Q: What does HISS give for NaAuZn$_{2}$Sn (space group I4mm)?
A: The computed band gap is 0.00 eV.